DFT results

[r²SCAN] NiAuSn6 [R-3], (10-10) surface, 5.5 Å film: specific surface energy = 0.42 J m⁻²
[HSE06] orthorhombic YIrZn(100) [Cmcm, no. 63], 4.1 Å film (remark: doubtful: it includes the strain energy of another functional's geometry): specific surface energy = 1.37 J m⁻²
[PBEsol] tetragonal ScMnGe(001) [P4/nmm, no. 129], 6.7 Å film: specific surface energy = 1.02 J m⁻²
[PBEsol] hexagonal Pt5Al(10-10) [P-62m, no. 189], 8.3 Å film: specific surface energy = 2.25 J m⁻²
[PET-MAD-S 1.6 (machine-learned potential)] anatase HfO2 [I41/amd], (110) surface, 8.4 Å film: specific surface energy = 1.86 J m⁻²
[SevenNet-l3i5 (machine-learned potential)] hexagonal TiPdGe(11-20) [P-6m2, no. 187], 6.4 Å film: specific surface energy = 1.27 J m⁻²
[r2SCAN+SOC] orthorhombic Ni2AgSn(100) [Ama2, no. 40], 8.8 Å film (remark: doubtful: it includes the strain energy of another functional's geometry): specific surface energy = 0.99 J m⁻²
[HSE06] tetragonal Zr2AuAg(110) [P4/mmm, no. 123], 4.3 Å film (remark: doubtful: it includes the strain energy of another functional's geometry): specific surface energy = 1.44 J m⁻²
[SevenNet-l3i5 (machine-learned potential)] orthorhombic ScBiO3(100) [Pnma, no. 62], 5.8 Å film: specific surface energy = 0.69 J m⁻²
[r2SCAN+SOC] LaRhSn [P-62m], (10-10) surface, 12.8 Å film (remark: doubtful: it includes the strain energy of another functional's geometry): specific surface energy = 1.10 J m⁻²
[HSE06] tetragonal Y4Ge2N(001) [I4/mmm, no. 139], 7.5 Å film (remark: doubtful: it includes the strain energy of another functional's geometry): specific surface energy = 0.91 J m⁻²
[r2SCAN+rVV10] tetragonal Mg4PdAl(100) [I422, no. 97], 6.7 Å film (remark: doubtful: it includes the strain energy of another functional's geometry): specific surface energy = 1.09 J m⁻²
[GAM] rhombohedral CdCN2 (cadmium cyanamide) [R-3m, no. 166], (11-20)-oriented surface, 15.9 Å film (remark: doubtful: it includes the strain energy of another functional's geometry): specific surface energy = 0.44 J m⁻²
[HSE06] tetragonal Cs2UO4 (cesium uranate) [I4/mmm, no. 139], (100)-oriented surface, 4.4 Å film: specific surface energy = 0.41 J m⁻²
[MACE-MPA-0 (machine-learned potential)] orthorhombic Co2Pt(100) [Pnma, no. 62], 5.1 Å film: specific surface energy = 2.28 J m⁻²
[PBEsol] monoclinic Ti3Rh2Pt2(001) [C2/m, no. 12], 18.8 Å film: specific surface energy = 2.27 J m⁻²
[LDA] tetragonal ZrPd2In(110) [P4/mmm, no. 123], 4.8 Å film (remark: doubtful: it includes the strain energy of another functional's geometry): specific surface energy = 1.39 J m⁻²
[SOGGA] tetragonal Co2CuAl3(110) [P4/mmm, no. 123], 10.0 Å film (remark: doubtful: it includes the strain energy of another functional's geometry): specific surface energy = 2.21 J m⁻²
[MACE-MPA-0 (machine-learned potential)] tetragonal Ca2Ag(100) [I4/mmm, no. 139], 5.5 Å film: specific surface energy = 0.59 J m⁻²
[LDA] orthorhombic BaS3 (barium trisulfide) [Aea2, no. 41], (100)-oriented surface, 13.7 Å film (remark: doubtful: it includes the strain energy of another functional's geometry): specific surface energy = 0.35 J m⁻²
[r²SCAN] YZn2Sn2 [Cmcm], (001) surface, 4.3 Å film (remark: doubtful: it includes the strain energy of another functional's geometry): specific surface energy = 0.83 J m⁻²
[LDA] Ta2Ni3 [P4/nmm], (100) surface, 9.4 Å film (remark: doubtful: it includes the strain energy of another functional's geometry): specific surface energy = 3.27 J m⁻²
[r²SCAN] tetragonal La2SbTe3(100) [P4/nmm, no. 129], 8.8 Å film: specific surface energy = 0.61 J m⁻²
[vdW-DF] tetragonal PtNi2CuAl4(110) [P4mm, no. 99], 10.3 Å film (remark: doubtful: it includes the strain energy of another functional's geometry): specific surface energy = 1.12 J m⁻²